Calculated properties

bare CoSi2(111), ending in a Si-Co-Si trilayer, C atom (bonded to 3 H and C; one of 2 alike) of intact adsorbed HNEt2, coverage 0.91 per nm² by r²SCAN ΔSCF on r²SCAN+rVV10 geometries (remark: its lab check passed, but had no case like this; the hole is probably overscreened in this small cell) => BE(C 1s) relative to the Fermi edge with single-line experimental calibration 285.30 eV
pristine p(2×2)-reconstructed Si(100) with buckled dimers, C atom (bonded to 3 H and N; one of 4 alike) of intact adsorbed SiH2(NMe2)2, at a coverage of 0.85/nm² by HSE06 ΔSCF on r²SCAN+rVV10 geometries (remark: its lab check passed, but had no case like this; partly dissociated, with a bond stretched by over 18%) => C 1s core-electron binding energy (CEBE) from the adsorbate-free substrate's vacuum level on a scale anchored to one measured line 291.13 eV
α-cristobalite SiO₂(101) surface with 4.9 Si-CH₃ groups per nm², C atom (in C2H6N; bonded to 3 H and N; 0.2 Å above the adsorbate-free surface's top heavy atom; one of 2 alike) of reacted Sn(NMe2)4 (split into C7H21N3Sn (with CH3 from the slab, with no bond to the surface) and C2H6N (on Si)), at a coverage of 0.61/nm² by HSE06 ΔSCF on r²SCAN+rVV10 geometries (remark: its lab check passed, but had no case like this; other products may be lower) => C 1s core-electron binding energy (CEBE) from the adsorbate-free substrate's vacuum level on a scale anchored to one measured line 290.07 eV
bare NiAl(110), C atom (bonded to 3 F and C) of intact adsorbed CF3COOH, coverage 1.08 per nm² by PBEsol ΔSCF on r²SCAN+rVV10 geometries (remark: its lab check passed, but had no case like this) => BE(C 1s) relative to the Fermi edge with single-line experimental calibration 291.28 eV